{"formula": "TiScGe4 (010) surface", "sg": "Amm2", "case": "t_film = 5.6 Å", "xc": "r2SCAN meta-GGA", "mean distance to the nearest neighbour [Å]": 2.629, "distance between the film's outermost nuclei [Å]": 4.046, "shortest distance between two atoms [Å]": 2.501}
{"formula": "Ga5YLa4 (101) surface", "sg": "P4/mmm", "case": "t_film = 14.4 Å", "xc": "r2SCAN meta-GGA", "mean distance to the nearest neighbour [Å]": 3.045, "distance between the film's outermost nuclei [Å]": 14.14, "shortest distance between two atoms [Å]": 2.683}
{"formula": "Ga3CoLa3Ge2 (10-10) surface", "sg": "P-62m", "case": "t_film = 12.4 Å", "xc": "r2SCAN meta-GGA", "mean distance to the nearest neighbour [Å]": 2.630, "distance between the film's outermost nuclei [Å]": 11.01, "shortest distance between two atoms [Å]": 2.474}
{"formula": "Cu5Pd6Ta (010) surface", "sg": "Cmmm", "case": "t_film = 5.9 Å", "xc": "r2SCAN meta-GGA", "mean distance to the nearest neighbour [Å]": 2.592, "distance between the film's outermost nuclei [Å]": 3.929, "shortest distance between two atoms [Å]": 2.560}
{"formula": "Al3TiN4 (100) surface", "sg": "I4/mmm", "case": "t_film = 4.1 Å", "xc": "r2SCAN meta-GGA", "mean distance to the nearest neighbour [Å]": 2.002, "distance between the film's outermost nuclei [Å]": 2.264, "shortest distance between two atoms [Å]": 1.979}
{"formula": "RuNi4", "sg": "Immm", "case": "(001) surface, 18.6 Å film", "xc": "r2SCAN meta-GGA", "mean distance to the nearest neighbour [Å]": 2.435, "distance between the film's outermost nuclei [Å]": 17.23, "shortest distance between two atoms [Å]": 2.391}
{"formula": "Ga3AuLa3Ge2 (10-10) surface", "sg": "P-62m", "case": "t_film = 6.3 Å", "xc": "r2SCAN meta-GGA", "mean distance to the nearest neighbour [Å]": 2.782, "distance between the film's outermost nuclei [Å]": 5.202, "shortest distance between two atoms [Å]": 2.587}
{"formula": "ZnHgMgS3 (010) surface", "sg": "Imm2", "case": "t_film = 4.0 Å", "xc": "HSE06 hybrid DFT", "mean distance to the nearest neighbour [Å]": 2.335, "distance between the film's outermost nuclei [Å]": 2.352, "shortest distance between two atoms [Å]": 2.249}
{"formula": "Y3NiIn2Ga3", "sg": "P-62m", "case": "(10-10) surface, 18.4 Å film", "xc": "r2SCAN meta-GGA", "mean distance to the nearest neighbour [Å]": 2.734, "distance between the film's outermost nuclei [Å]": 17.09, "shortest distance between two atoms [Å]": 2.602}
{"formula": "YAgS2", "case": "(001) film, about 12 Å thick (on the ordered crystal's own axes), with Se for the outermost S", "xc": "GGA-PBEsol", "mean distance to the nearest neighbour [Å]": 2.617, "height between the outermost atoms [Å]": 10.88, "distance from a replaced site to the nearest atom of the rest of the film [Å]": 2.651}
{"formula": "Sn2Ga3Au8 (100) surface", "sg": "C2/m", "case": "t_film = 13.4 Å", "xc": "r2SCAN meta-GGA", "mean distance to the nearest neighbour [Å]": 2.593, "distance between the film's outermost nuclei [Å]": 11.73, "shortest distance between two atoms [Å]": 2.532}
{"formula": "Pd3Mo2 (001) surface", "sg": "I4/mmm", "case": "t_film = 9.9 Å", "xc": "r2SCAN meta-GGA", "mean distance to the nearest neighbour [Å]": 2.707, "distance between the film's outermost nuclei [Å]": 7.851, "shortest distance between two atoms [Å]": 2.700}
{"formula": "GaSF", "sg": "R3m", "case": "sheet, 3L", "xc": "r2SCAN+D3(BJ)", "mean distance to the nearest neighbour [Å]": 1.920, "height between the outermost atoms [Å]": 13.30, "mean spacing of the layers [Å]": 5.302}
{"formula": "MoW2TaN4 (11-20) surface", "sg": "P-6m2", "case": "t_film = 4.3 Å", "xc": "r2SCAN meta-GGA", "mean distance to the nearest neighbour [Å]": 2.070, "distance between the film's outermost nuclei [Å]": 2.828, "shortest distance between two atoms [Å]": 2.032}
{"formula": "AuSc4Se3 (010) surface", "sg": "P2/c", "case": "t_film = 7.7 Å", "xc": "r2SCAN meta-GGA", "mean distance to the nearest neighbour [Å]": 2.659, "distance between the film's outermost nuclei [Å]": 6.182, "shortest distance between two atoms [Å]": 2.611}
{"formula": "AuScBaTe3 (010) surface", "sg": "P2_1/m", "case": "t_film = 13.0 Å", "xc": "HSE06 hybrid DFT", "mean distance to the nearest neighbour [Å]": 2.867, "distance between the film's outermost nuclei [Å]": 12.31, "shortest distance between two atoms [Å]": 2.667}